Computed values

Calculations on Hf on B's site in free-standing monolayer h-BN with rev-vdW-DF2 (remark: the conduction band edge is a weakly bound state; such values missed their lab check) yield an E_c − ε(+/0) of 3.05 eV.